Simulation summary

formula & symmetry & case & method & remark & vertical photoluminescence energy for hole capture at charge +2 [eV] & optical ionization energy (vertical) for hole detrapping from charge +3 [eV] \\
\hline
monoclinic HfO2 & P21/c & interstitial Au atom, μ_tot(q = +3) = 0 μB, μ_tot(q = +2) = 1 μB & DD-r2SCAN & one charge is never the lowest (negative U); the host also self-traps holes; such values missed their lab check & 1.21 & 3.99 \\